{"compound": "clean W(110)", "system": "surface W atom (bonded to 10 W, and to Cl of the adsorbate; level with the adsorbate-free surface's top heavy atom; one of 8 alike) beside the adsorbed product of the step MoCl4* → MoCl3* + Cl* (earlier: MoCl5 dissociates at its bond to Cl), surface coverage 0.88 nm⁻²", "method": "r2SCAN ΔSCF on r2SCAN+rVV10 geometries", "remark": "its lab check passed, but had no case like this; the product may have lower forms", "W 4f7/2 binding energy (referenced to the Fermi level, calibrated to one measured line) [eV]": 31.19, "W 4f7/2 binding energy shift relative to the substrate peak [eV]": -0.21, "ΔBE_initial(W 4f7/2) vs. substrate peak [eV]": -0.02, "ΔBE_final(W 4f7/2) vs. substrate peak [eV]": -0.19}
{"compound": "Pt monomer on bare InP(110)", "method": "PBEsol", "remark": "the same calculation in r2SCAN+rVV10 missed its lab check on barriers; the adatom is metastable, as it's lower once it enters or rearranges the surface; it may sink or react before it hops", "adatom migration barrier for hopping in the most favorable direction [eV]": 0.754, "hopping diffusion barrier along the second easiest direction [eV]": 1.280}
{"compound": "ceria (CeO2)", "space_group": "Fm-3m", "system": "C on Ce's site", "method": "HSE06", "highest stable defect charge state [e]": 4, "lower end of the stable charge-state range [e]": 0.00}
{"compound": "B–Cl bond scission of BCl* to B* + Cl* over Rh(111)", "method": "RPBE//rev-vdW-DF2", "remark": "not checked against measurements", "reaction energy with each species adsorbed separately [eV]": 0.61}
{"compound": "gas-phase reaction Zn(vinyl)Cl → ZnCl + vinyl", "method": "ωB97M-V//PBE0-D3(BJ)", "remark": "not checked against measurements", "reaction enthalpy for bond cleavage at 298 K [kJ/mol]": 341.5, "reaction free energy at 298 K and 1 bar [kJ/mol]": 294, "reaction free energy at 500 K and 1 bar [kJ/mol]": 261, "reaction free energy at 700 K and 1 bar [kJ/mol]": 229}
{"compound": "α-cristobalite SiO2(101) with 4.9 single silanols per nm²", "system": "surface O atom (bonded to Si, and to O of the adsorbate; 2.3 Å below the adsorbate-free surface's top heavy atom) beside adsorbed atomic O, coverage 0.61 per nm²", "method": "r2SCAN ΔSCF on r2SCAN+rVV10 geometries", "remark": "its lab check passed, but had no case like this; at best metastable, as a reacted form is lower; a bond of the surface opens; less sure, as electrons probably drifted into a level that the hole pulls down", "oxygen 1s ionisation energy referred to the adsorbate-free surface's vacuum level after calibration against a single measured line [eV]": 539.01, "O 1s binding energy shift relative to the substrate peak [eV]": 1.04, "ΔBE_final(O 1s) vs. substrate peak [eV]": -0.30}
{"compound": "InGaZnO₄ (amorphous, quench rate = 270 K/ps)", "system": "O atom (bonded to 1 In, 1 Ga and 1 Zn; 2.83 Å from the defect) at an O vacancy (charge +2; the missing O was bonded to 2 In and 1 Zn; nearest metals Zn at 2.0 Å, In at 2.5 Å, In at 2.6 Å, Zn at 2.8 Å and Zn at 3.0 Å)", "method": "LAK on r2SCAN geometries", "remark": "such values missed their lab check; a learned potential made the glass; includes a lasting rearrangement of the glass", "electric quadrupole coupling constant C_Q of the O-17 nucleus [MHz]": 5.42}
{"compound": "a-In-Ga-Zn-O (In:Ga:Zn = 2:1:3) containing an H_i defect", "system": "realization no. 4 of the 162-atom cell", "method": "HSE06 + transition-state theory with r2SCAN prefactors", "remark": "a learned potential made the glass; the activation energy is too high, to judge by measurements; the highest saddle's energy is only estimated", "base-10 logarithm of the defect diffusivity in cm²/s at 100 °C in the +1 charge state": -17.9, "base-10 logarithm of the defect diffusivity in cm²/s at 200 °C in the +1 charge state": -14.4, "base-10 logarithm of the defect diffusivity in cm²/s at 300 °C in the +1 charge state": -12.1, "base-10 logarithm of the defect diffusivity in cm²/s at 400 °C in the +1 charge state": -10.5}